Simulation summary

OsLa$_{3}$Si$_{2}$ (space group Pnma); r2SCAN meta-GGA; formation energy -0.6 eV/atom
VCdO$_{3}$Cl (space group Pnma); HSE06 hybrid DFT; calculated least direct gap 4.33 eV; density 4.06 g/cm³; energy above competing phases 8 meV/atom
Ti$_{4}$N$_{3}$ (space group Pm$\bar{3}$m); r2SCAN meta-GGA; formation energy -1.7 eV/atom
Zr6Tc5Au (space group P-3m1), spin-orbit: if heavy; the Boltzmann equation for a metal (on r²SCAN's electron-phonon coupling, with PBEsol's spin-orbit correction); phonon-limited resistivity at 300 K in r2SCAN, with any correction for spin-orbit coupling 14.23 μΩ cm; phonon-limited resistivity at 300 K along the best direction 12.95 μΩ cm; ratio of the highest to the lowest resistivity by direction 1.37; mean free path of electrons at 300 K in r2SCAN, with any correction for spin-orbit coupling 13.3 nm; Drude lifetime of the electrons at 300 K in r2SCAN, with any correction for spin-orbit coupling 19.4 fs; resistivity at 300 K of a square wire 8 nm wide in r2SCAN, with any correction for spin-orbit coupling 31.0 μΩ cm
PtCd$_{6}$O$_{8}$(110) (space group Fm$\bar{3}$m); r2SCAN meta-GGA; surface energy 1.5 J/m2
CrNa$_{2}$O$_{4}$(111) (space group Cmcm), non-spin-polarized; r2SCAN meta-GGA; surface energy 0.4 J/m2
VY$_{3}$O$_{6}$ (space group R$\bar{3}$); r2SCAN meta-GGA (remark: the magnetic order is undecided); net magnetic moment 0.2 μB/atom
CdBeGe$_{2}$As$_{4}$ (space group I$\bar{4}$); r²SCAN+rVV10; net magnetic moment 0.0 μB/atom